Computed values

| formula | symmetry | case | method | net spin magnetic moment per cell [Bohr magnetons] | largest local magnetic moment (spin contribution) [Bohr magnetons] |
|---|---|---|---|---|---|
| Ag4SiO4 (silver orthosilicate) | P42/n | Cr_Si, site fraction 1/4 | DFT-r2SCAN | 2 | 1.534 |